We ran r2SCAN+rVV10 on the reaction Si-N + CH3OH → Si-OCH3 + H-N of one molecule with one Si-N bond in hydrogenated amorphous silicon carbonitride (SiCN:H) with 39% H (modelled as Si36N22C28H54) (at one 1.79 Å bond picked for a low product, with the attacked Si bonded to 4 N, and the leaving N to 3 Si at angles of 112° and 127° to the bond) (remark: this method missed its lab check on reaction energies; the glass is a bond-switching model) and found that its Gibbs energy of reaction ΔrG (25 °C, all partial pressures 1 bar) is -1.31 eV, its Gibbs energy of reaction ΔrG (400 °C, all partial pressures 1 bar) is -0.65 eV and its Gibbs energy of reaction ΔrG (900 °C, all partial pressures 1 bar) is 0.19 eV.